DFT results

r²SCAN+rVV10 predicts that ordered CdTe0.25Se0.5S0.25 in I-42m, #121 has an average frequency weighted by the Cd partial VDOS of 98 cm-1, an average frequency weighted by the Te partial VDOS of 111 cm-1, an average frequency weighted by the Se partial VDOS of 147 cm-1 and an average frequency weighted by the S partial VDOS of 245 cm-1.

r²SCAN+U gives Y2Co(SO4)2(TeO3)2 in P-1, #2 an average frequency weighted by the Y partial VDOS of 181 cm-1, an average frequency weighted by the Co partial VDOS of 214 cm-1, an average frequency weighted by the Te partial VDOS of 183 cm-1, an average frequency weighted by the S partial VDOS of 687 cm-1 and an average frequency weighted by the O partial VDOS of 474 cm-1.

DFT-r2SCAN predicts that perovskite RbPdF3 has an average frequency weighted by the Rb partial VDOS of 77 cm-1, an average frequency weighted by the Pd partial VDOS of 178 cm-1 and an average frequency weighted by the F partial VDOS of 233 cm-1.

r²SCAN+rVV10 predicts that K3BAs2 in C2/c, #15 has an average frequency weighted by the K partial VDOS of 103 cm-1, an average frequency weighted by the B partial VDOS of 542 cm-1 and an average frequency weighted by the As partial VDOS of 123 cm-1.

DFT-r2SCAN gives LaAuO2 in Immm, #71 an average frequency weighted by the La partial VDOS of 137 cm-1, an average frequency weighted by the Au partial VDOS of 95 cm-1 and an average frequency weighted by the O partial VDOS of 391 cm-1.

DFT-r2SCAN gives Y3AlO6 in R-3, #148 an average frequency weighted by the Y partial VDOS of 207 cm-1, an average frequency weighted by the Al partial VDOS of 372 cm-1 and an average frequency weighted by the O partial VDOS of 425 cm-1.

DFT-r2SCAN gives CaPtIn in Pnma an average frequency weighted by the Ca partial VDOS of 162 cm-1, an average frequency weighted by the Pt partial VDOS of 83 cm-1 and an average frequency weighted by the In partial VDOS of 118 cm-1.

DFT-r2SCAN predicts that filled β-Mn-type Mo3Pd2N has an average frequency weighted by the Mo partial VDOS of 181 cm-1, an average frequency weighted by the Pd partial VDOS of 176 cm-1 and an average frequency weighted by the N partial VDOS of 494 cm-1.